Task: estimate the r2SCAN ΔSCF result for an O atom (bonded to 3 Al at 1.74 to 1.82 Å; 3.9 Å into the amorphous Al2O3 from the electrode's outer plane) in a stack of TiN(001)/amorphous Al2O3/TiN(001) (remark: atoms' shifts narrowly missed their lab check; one small model of the interface; the stack has a lower, rebuilt form; the oxide's binding energies are probably too high).
Answer: O 1s CEBE (zero at EF, scale calibrated to one measured line) 532.76 eV

Q: What does r2SCAN+rVV10 give for a free-standing (-111) film of 6 cation layers cut from monoclinic (P21/c) Hf0.5Zr0.5O2 (Hf and Zr in alternate planes, bare, doped with 1 La for Hf and 1 interstitial H per 44 Å² cell, dopants in the middle layers) (remark: not checked against measurements)?
A: The mean La ECoN is 6.7, the mean La–ligand bond length is 2.366 Å, the average atoms-in-molecules (AIM) charge on lanthanum is 2.14 e, the closest La···H contact distance is 3.86 Å and the mean Δ(bond vector) far from dopants is 0.03 Å.

Task: estimate the ωB97M-V/C-PCM//B3LYP-D4 result for the aqueous cleavage of the Ge-O bond of Ge(OH)F2-OGe(OH)3 (a cluster model of GeO2) by acid hydrolysis with H3O⁺ (3 further explicit waters, etchant at 1 mol/L, associative path) (remark: this method missed its lab check; probably too high, as the hydronium must stay beside the bond).
Answer: ΔG of the reactant complex vs. separated reactants (25 °C) 44.6 kJ/mol, G_rel of the 1st TS (forming Ge–O bond, 25 °C, zero at separated reactants) 57.9 kJ/mol, ΔG(INT1, adduct) at 25 °C relative to separated reactants 32.6 kJ/mol, ΔG‡(TS2) with respect to the separated reactants for Ge–O bond formation at 25 °C 65.2 kJ/mol, Gibbs free energy change from the separated reactants to the second intermediate, an adduct, at 25 °C 20.9 kJ/mol and free energy of adduct intermediate IM3 with respect to the isolated reactants at 25 °C 18.4 kJ/mol

Q: What does LC-ωPBE-D3(BJ)/SMD//B3LYP-D4 give for Si–O bond cleavage in Si(OSiH3)2F-OSiH3 (SiO2 cluster model) by HF with H3PO4 in aqueous solution (associative mechanism, 3 additional explicit waters, preformed etchant complex at 1 mol/L) (remark: this method missed its lab check)?
A: The Gibbs energy of activation at 25 °C taken as the largest increase from the reactants or any preceding minimum is 62.5 kJ/mol and the log10 of the Eyring rate constant per bond (s⁻¹) at 25 °C and 1 M preassociated etchant is 1.9.

Task: estimate the transition-state theory on optB88-vdW//r2SCAN+rVV10 result for HfCl4 adsorbed on a full inhibitor layer of aniline (bound by aniline → C6H6N* + ½ H2; 4.5 per nm²) on TiN(100) (clean surface) (lateral cell area 1.78 nm², under 10 Pa of gas) (remark: not checked against measurements; with estimated vibrations).
Answer: common logarithm of the fraction of sites occupied by the intact molecule at equilibrium at 250 °C, disregarding reactions -9.3

Task: estimate the RPBE//r2SCAN+rVV10 result for the reaction O-H* + Mo(NtBu)2(NMe2)2 → O-Mo(NtBu)(NHtBu)(NMe2)2* (addition across a double bond) on silanol-terminated SiO2(101) in the α-cristobalite structure, αOH = 4.9 OH/nm² (single silanols only) (surface cell area 1.63 nm²) (remark: not checked against measurements).
Answer: adsorption energy before reaction (negative if bound) 0.39 eV, product energy referenced to the separated reactants 0.62 eV and reaction energy ΔE, separated reactants → product, at the most favorable site found 0.70 eV

Task: estimate the r²SCAN result for an O atom (bonded to 3 In and 1 Zn; 3.31 Å from the defect) at interstitial H (charge +1; as a hydroxyl; nearest metals Ga at 2.3 Å, Ga at 2.4 Å, In at 2.6 Å, Ga at 3.0 Å and Ga at 3.0 Å) in amorphous InGaZnO4 (cooled at 3 K/ps) (remark: not checked against measurements; a learned potential made the glass; without the cell's charged background, about 0.2 eV higher per unit of positive charge; with the core hole its sign may differ).
Answer: O 1s binding energy shift in the initial-state approximation, relative to the O mean in the pristine film 0.28 eV and O 1s binding energy shift in the initial-state approximation, relative to the same atom without the defect 0.12 eV

Q: What does r²SCAN give for a pair of Ti atoms, each substituting for Al, in CuAl2 (No. 140) (θ phase structure, 96-site supercell, 5.04 Å apart, on lattice sites 4.74 Å apart, sharing 1 host neighbour) (remark: not checked against measurements; may not be converged with the k-mesh)?
A: The E_bind (> 0 attractive, < 0 repulsive) is 0.006 eV.

Q: What does PBEsol give for hafnium on the silicon site (Hf_Si) in CoSi (No. 198) (remark: not checked against measurements)?
A: The defect formation energy relative to the lowest-energy Hf site at the Co-rich limit where a native defect becomes spontaneous is 0.00 eV, the defect formation energy relative to the lowest-energy Hf site at the Si-rich limit where a native defect becomes spontaneous is 0.08 eV and the ΔEf relative to the most stable Hf site (midpoint chemical potentials) is 0.00 eV.

Task: estimate the HSE06 on r2SCAN geometries result for an In atom (bonded to 5 O and 1 H; to 6 O without the defect; 2.10 Å from the defect) at an O vacancy holding two H (charge 0; as two H on metals; the missing O was bonded to 2 In and 1 Zn; nearest metals Zn at 1.9 Å, In at 2.0 Å, In at 2.1 Å, In at 3.1 Å and In at 3.4 Å) in In-Zn-O in the amorphous phase (In:Zn at. ratio 1:1) (remark: such values missed their lab check, which had only other elements; a learned potential made the glass; includes a lasting rearrangement of the glass; the sign means little, as η is near 1).
Answer: ¹¹⁵In NMR quadrupolar coupling parameter C_Q -334 MHz

Task: estimate the CCSD(T) with measured sublimation enthalpies and rev-vdW-DF2's formation energy of the solid result for the reaction Al(CH3CH(CH2)CH3)3(g) + Ir(CH2CHCH2)3(g) → IrAl(s) + 7 CH3CCH(g) + 7 H2(g).
Answer: ΔH_rxn(298 K) 11.80 eV

Task: estimate the r2SCAN+rVV10 result for a 4-atom Co cluster on Si(111), with one CH3 on each top Si atom (lowest heaped or upright form) (remark: may include a change of the surface itself; an atom lies within the surface).
Answer: closest Co···Co contact within the cluster 2.38 Å, shortest interatomic distance to H in the surface 1.76 Å, net spin magnetisation of the cluster by Hirshfeld partitioning 3.7 μ_B and binding energy of the cluster to the surface, relative to the free cluster in the same frozen geometry (positive if bound) 6.63 eV

Task: estimate the rev-vdW-DF2//r2SCAN+rVV10 result for the reaction RuO3(OH)* + H2 → (RuO3(OH)·H2)* (with its H-H bond parted) on amorphous Al2O3 with 7.2 OH per nm², carrying the product of O-H* + RuO4 → O-RuO3(OH)* (1.11 nm² surface unit cell) (remark: not checked against measurements; one patch of a glass that a learned potential made; the slab has a lower form).
Answer: activation barrier from the adsorbed state 0.15 eV, TS energy relative to separated reactants 0.04 eV and reaction energy with the products still adsorbed, referenced to the separated reactants -3.10 eV

Task: estimate the r2SCAN with HSE06 band edges result for an interstitial ruthenium atom (Ru_i) in polar orthorhombic ZrO2 (each chemical potential set to the energy per atom of the pure element) (remark: a lower state may be missing; not checked against measurements).
Answer: defect formation enthalpy with the Fermi energy at midgap 4.08 eV and favoured charge state with the Fermi energy at the middle of the band gap 2 e

Q: What does r²SCAN give for Co-substituted polar orthorhombic Hf0.5Zr0.5O2 with Co on 6.25% of cation sites and 3.12% of the O sites vacant to compensate it (stress-free, one Hf15Zr15Co2O62 SQS, monodomain, 1 = long axis, 3 = polarization direction with fluorite as the nonpolar reference) (remark: not checked against measurements)?
A: The stiffness coefficient C44 is 74 GPa, the stiffness coefficient C55 is 74 GPa and the stiffness coefficient C66 is 101 GPa.

Q: What does ωB97M-V//ωB97X-D3(BJ) give for CF2⁺ formation from gaseous CF2I⁺ by neutral loss of I (remark: not checked against measurements)?
A: The energy of dissociation at 0 K is 4.00 eV.